## InGaZnO4 in the amorphous phase, O atom (bonded to 2 In, 1 Ga and 1 Zn at 1.94 to 2.32 Å), quenched, defect-free, sample ID 1
r2SCAN with semicore states results
remark: such values missed their lab check; a learned potential made the glass
electric quadrupole coupling constant C_Q of the O-17 nucleus: -3.25 MHz